DFT results

compound & symmetry & method & remark & highest zone-center phonon frequency [cm-1] \\
\hline
orthorhombic Cd$_2$HgSeTe$_2$ & Cmc2$_1$ & PBEsol & without LO-TO splitting & 182 \\
tetragonal Sr$_2$TiPtO$_6$ & I4/m & PBEsol & without LO-TO splitting & 796 \\